| compound | space group | theory | remark | net magnetization [μ_B/atom] |
|---|---|---|---|---|
| SrInBi | Pnma | r2SCAN+rVV10 | - | 0.0 |
| PmTiO₃Cl | C2/m | HSE06 | 4f moments left out | 0.0 |
| Nb3Fe8Al | P3m1 | r2SCAN | the magnetic order is undecided | 1.3 |
| lithium titanium oxide Li₂Ti₆O₁₃ | C2/m | r2SCAN | - | 0.0 |
| calcium yttrium aluminum oxide CaYAlO₄ | I4mm | r2SCAN | - | 0.0 |
| CdSnGeAsP | P1 | HSE06 | - | 0.0 |
| half-Heusler LiZnAs | - | r2SCAN | - | 0.0 |
| strontium palladium arsenide Sr₃Pd₄As₄ | Immm | r2SCAN | - | 0.0 |